Computed values

MS1 predicts that Hg3Te2I2 in #199 has a formation enthalpy of -0.33 eV per atom.

vdW-DF3-opt1 predicts that Zr4Ta2C3 in #156 (remark: doubtful: it includes the strain energy of another functional's geometry) has a formation enthalpy of -0.61 eV per atom.

DFT (LDA) predicts that Al2Ga2N3As in #6 (remark: doubtful: it includes the strain energy of another functional's geometry) has a formation enthalpy of -0.77 eV per atom.

WC gives Zn3S2Se in #186 (remark: doubtful: it includes the strain energy of another functional's geometry) a formation enthalpy of -0.73 eV per atom.